DFT results

r2SCAN with HSE06 band edges predicts that Se on Zn's site in ZnBe2Se3 in Cc has a transition level above valence band (+2/+1) of 0.23 eV, a transition level below conduction band (+2/+1) of 3.30 eV, a transition level above valence band (+1/0) of 0.84 eV, a transition level below conduction band (+1/0) of 2.69 eV, a transition level above valence band (0/-1) of 2.05 eV and a transition level below conduction band (0/-1) of 1.48 eV.